DFT results

| Compound | Symmetry | System | Method | Result | experiment |
|---|---|---|---|---|---|
| NaGeI$_{3}$ | Cmc2$_{1}$, #36 | - | HSE | calculated bandgap energy 2.54 eV | - |
| Sc$_{2}$WO$_{6}$ | Pbcn, #60 | - | r²SCAN | high-frequency relative permittivity 5.05; frequency of the softest optical mode at the Brillouin-zone center 55 1/cm; highest Γ-point phonon frequency including LO–TO splitting 854 1/cm; average frequency of the IR-active modes 178 1/cm | - |
| ZrIBr | Pnma, #62 | - | vdW-DF3-opt2 | volume 28.4 Å3/atom | - |
| tripotassium sodium disulfate | P$\bar{3}$m1, #164 | - | HSE06, on the structure from r2SCAN, of the electrons alone, at long wavelengths | n (HSE06) 1.493; HSE06 birefringence 0.012 | refractive index 1.4996 (glaserite, single crystal, at 589 nm, along c), size of the birefringence 0.006 (glaserite) |
| ZrGaAl$_{2}$ | I4/mmm, #139 | - | r²SCAN | volume 17.2 Å3/atom | - |
| CaHfS3 | Cmcm | - | GGA-PBEsol | formation energy per atom -1.82 eV atom⁻¹ | - |
| BaSr$_{4}$CaO$_{6}$ | P3m1, #156 | - | r²SCAN | average electron effective mass 0.80 m_0 | - |
| half-Heusler VRuSb | F-43m | - | r²SCAN | coherence fraction κ$_{C}$/(κ$_{P}$ + κ$_{C}$) at 300 K from r2SCAN BTE calculations 0.0 %; max/min LTC anisotropy at 300 K (DFT-r2SCAN + BTE) 1.00; lattice thermal conductivity along the least conductive direction at 300 K (BTE, r2SCAN) 16.76 W/m-K; mean ratio of phonon line width to phonon frequency at 300 K (DFT-BTE, r2SCAN) 0.6 %; phonon thermal conductivity κ$_{ph}$ in the direction where it is highest, from the Boltzmann equation with r2SCAN at 300 K 16.76 W/m-K; mean free path above which phonons carry half of the heat at 300 K (Boltzmann transport, r²SCAN) 65.3 nm | - |
| Ni$_{4}$P$_{3}$S$_{5}$ | R3, #146 | - | r²SCAN | bandwidth of hyperbolic dispersion 0.00 eV; CIELAB chroma 4; lightness L* 71; CIELAB a* 0.00; b* value -4; lowest plasma energy E$_{p}$ over electric-field directions 1.42 eV | - |
| NaGaS$_{2}$ | I$\bar{4}$2d, #122 | - | r²SCAN | high-frequency relative permittivity 4.28; frequency of the softest optical mode at the Brillouin-zone center 92 1/cm; highest Γ-point phonon frequency including LO–TO splitting 409 1/cm; average frequency of the IR-active modes 172 1/cm | - |
| FeRuP$_{4}$ | P2$_{1}$/c, #14 | - | r²SCAN | high-frequency relative permittivity 18.68; wavenumber of the softest optical phonon 131 1/cm; highest Γ-point phonon frequency including LO–TO splitting 502 1/cm; mean Born effective charge Z* of iron -5.26 e; largest principal refractive index 4.49 | - |
| Li$_{2}$PbMgS$_{4}$ | Pmn2$_{1}$, #31 | - | r²SCAN | volumetric mass density 3.39 g/cc; E$_{compound}$ − E$_{competing}$ phases 83 meV/atom; cohesive energy of the solid 3.51 eV atom⁻¹ | - |
| monoclinic aluminum orthoniobate | - | - | r2SCAN, of the electrons alone, at long wavelengths | RI 1.956; birefringence Δn 0.091 | - |
| Sn2SiS4 | P21 | - | HSE06 with spin-orbit coupling | ΔE$_{g}$ (smallest vertical gap minus band gap, HSE06 with SOC) 0.24 eV; HSE06 energy gap without minus with spin-orbit interaction 0.10 eV | - |
| WNiB$_{2}$ | Pnma, #62 | element: Ni | PBEsol, harmonic | Ni RMS thermal displacement per Cartesian direction at 298 K from PBEsol 0.055 Å | - |
| NaSbS2 | R-3m | - | r²SCAN | volumetric mass density 3.80 g/cc; E$_{compound}$ − E$_{competing}$ phases 64 meV/atom; cohesive energy of the solid 3.13 eV atom⁻¹ | NaSbS2 (β, NaCl type, high-temperature modification, Fm-3m): density 3.6 g/cm³ (X-ray density) |